formula	space group	system	method	result
WMo2	-	(001) film, about 13 Å thick ({110} on the underlying cubic axes)	PW91	density of states within about 0.2 eV of the Fermi energy 0.777 states/eV per atom
TiHfPb2O6	Pmm2	F replacing O (F_O) (site 5 of 5), doped with 8.33% fluorine	PBE0	calculated max. energy gap near EF 3.036 eV; calculated E_gap (HOMO-LUMO) 0.000 eV